Calculated properties

compound, system, theory, remark, result
"loss of CH₃ from adsorbed Al(CH₃)₃, giving Al(CH₃)₂* and CH₃*, on Al-terminated Al₃Ta(110) already carrying 3.6 N(CH₃)₂ per nm²", A = 1.4 nm², harmonic transition-state theory on RPBE//rev-vdW-DF2, "it may split as it lands; the saddle has no imaginary mode on a rigid slab; the layer rearranges into a higher form than its reference, and a lower one may exist; the barrier may be too low, as DFT didn't follow the whole path; the saddle is mainly another motion than the bond's breaking; the reactant is unbound in this method, so this means little", log10(k_f/s⁻¹) at 200 °C -6.5; log10(k_f/s⁻¹) at 300 °C -3.7; log10(k_f/s⁻¹) at 400 °C -1.7
Ir(CH2CHCHCH2)Cp adsorbed on Ir(211) precovered with 5.5 H per nm², A = 1.82 nm², RPBE//rev-vdW-DF2, the same calculation in rev-vdW-DF2 missed its lab check on clean surfaces, formation energy (against Ir(CH2CHCHCH2)Cp(g)) -1.19 eV; adsorption energy penalty vs. the clean surface (positive = weaker binding) 0.65 eV